Simulation summary

tetragonal Hf2Bi (space group I4/mmm) / DFT-PBEsol / ΔEf: -0.1 eV per atom
Cu2CdSnS2Se2 (space group C2), +0.75% biaxial strain in the (001) plane / DFT (r2SCAN) (remark: without LO-TO splitting) / maximum zone-center phonon frequency (no LO-TO splitting): 319 cm^-1
Nb2MoO8 (space group P1), +1.6% biaxial strain in the (001) plane / DFT (r2SCAN) / ΔE vs. the undeformed cell: 4.274 meV atom⁻¹ / mean in-plane stress (negative in compression): 2.895 GPa
tetragonal InO (space group I4/mmm), -1% biaxial strain in the (001) plane / PET-OMAD-S+D3(BJ) (machine-learned potential) / volume: 18 Å³ per atom
tetragonal MgNbGa2 (space group P4/mmm), on the lattice of MgZrGa2 / PET-OMAD-S (machine-learned potential) / lowest zone-centre optic mode frequency (negative when imaginary): 127.4 cm^-1
trigonal PNSe (space group P32) / AM05 / mean high-frequency relative permittivity: 7.258 / static refractive index n(0) averaged over directions: 2.694 / signed birefringence (nε − nω): -0.018
tetragonal HfZr2TiO8 (space group I-42m), +2% biaxial strain in the (001) plane / hybrid DFT (HSE06) / lattice constant a: 5.121 Å / c-axis lattice parameter: 10.29 Å / calculated density: 6.603 g/cm³ / mean nearest-neighbour distance: 1.990 Å / shortest Hf nearest-neighbour distance: 2.193 Å / first-shell Hf bond distance (max.): 2.227 Å
trigonal ZnCd2Se3 (space group P3m1), -3% uniaxial strain along [0001] / DFT (r2SCAN) (remark: without LO-TO splitting) / maximum zone-center phonon frequency (no LO-TO splitting): 236 cm^-1
Pt2FePd5 (space group I4/mmm) / DFT-PBEsol / magnetic moment per atom: 0.6 μ_B/atom
orthorhombic CoPt2 (space group Immm) / DFT-PBEsol / density of states N(E) averaged over approximately EF ± 0.2 eV: 0.983 states/eV per atom / ⟨vF⟩: 3.779 10⁵ m/s / spin polarization around the Fermi energy: -36.74 % / maximum atom-resolved spin moment: 1.945 μ_B
monoclinic Ba2Pt2ZnCd (space group C2/m) / r2SCAN+SOC / density of states N(E) averaged over approximately EF ± 0.4 eV: 0.436 states/eV per atom
orthorhombic VPd3 (space group Fmmm) / PBEsol+SOC / density of states N(E) averaged over approximately EF ± 0.4 eV: 0.935 states/eV per atom / maximum atom-resolved spin moment: 0.493 μ_B / maximum absolute local orbital moment: 0.009 μ_B